BiDyBa₂O₆ [Fm-3m, no. 225] was studied in r2SCAN shifted to the HSE06 gap, where its energy at which direct absorption first reaches 10 per micrometre equals 4.61 eV, its direct optical absorption coefficient α at λ = 589 nm equals 0.00 per μm and its photovoltaic efficiency limit of a 0.5 μm film from direct optical transitions equals 0.0 %.